NbMoCN [#6] / r²SCAN / average distance from the Mo site to its 4 nearest neighbors: 2.190 Å